First-principles data

[r2SCAN+rVV10] TiO2-terminated BaTiO3(001)–TiN(001) interface: metal–substrate distance = 1.86 Å
[r2SCAN+rVV10] C49-structured TiSi2(111)–Pd(001) interface: metal–substrate distance = 1.01 Å
[r2SCAN+rVV10] TiO2-terminated SrTiO3(001)–Cu3Au(111) interface: metal–substrate distance = 2.13 Å
[r2SCAN+rVV10] ZnO(11−20)–Sb(0001) interface: metal–substrate distance = 2.34 Å
[r2SCAN+rVV10] MgWO4(010)–Pt(001) interface: metal–substrate distance = 2.23 Å
[r2SCAN+rVV10] polar orthorhombic hafnia-structured HfO2(110)–Co(0001) interface: metal–substrate distance = 1.91 Å
[r2SCAN+rVV10] YVO4(100)–Fe(110) interface: metal–substrate distance = 1.36 Å
[r2SCAN+rVV10] CoAl(110) on KCl(110) (rock salt structure): metal–substrate distance = 2.53 Å